Computed values

orthorhombic In2PdSc [Cmcm, No. 63], (001) facet, 14.5 Å film | HSE12s | calculated E_gap: 0.00 eV
Y4Ag2ZnAl [R-3m] | DFT (PBEsol) | cell volume per atom: 22.9 Å³ per atom
CaMg2P2O8 [P-3] | MACE-MPA-0 (machine-learned potential) | cell volume per atom: 13.8 Å³ per atom
Ge6S3SeTe2 [P1], neutral Ge-on-S antisite (5-fold site), 24-atom cell, from the pure elements | PET-OMat-S (machine-learned potential) (remark: doubtful) | E_f: 1.46 eV
orthorhombic AlPd4La [Cmmm, No. 65], hafnium-on-lanthanum substitution, 1 in 6 | PET-OMAD-S (machine-learned potential) | substitution energy: 1.22 eV
4H-SnS2 [P63mc, No. 186] | r²SCAN+D3(BJ) | cell parameter a: 3.659 Å | c-axis lattice parameter: 11.92 Å [lab value: a = 3.65, c = 11.8 Å (berndtite-4H)]
tetragonal Ag2PdCr [P4/mmm, No. 123] | SevenNet-l3i5 (machine-learned potential) (remark: doubtful: it relaxed to a cell whose proportions differ from the given one's by over 8%) | second-order elastic constant C44: 60.89 GPa | Poisson's ratio (Voigt–Reuss–Hill average): 0.334 | longitudinal acoustic velocity (polycrystalline average): 4.032 km/s | transverse wave speed cT in a polycrystalline solid: 2.012 km/s | elastic-constant Debye temperature TD: 261.7 K
CsHgBrI2 [P21/m], (001) surface, 8.2 Å film | TASK | conduction band minimum below the vacuum level: 2.94 eV